YFe2Ga2C (P4/mmm), +3% biaxial strain in the (001) plane
functional: SOGGA
atomic volume: 14 Å³/atom

RbAuH$_{2}$I$_{4}$ (I222, orthorhombic)
functional: PBEsol
K$_{0}$: 11 GPa